Simulation summary

evGW0@r2SCAN run on calcium acetylide in #136 finished: calculated band gap Eg = 4.44 eV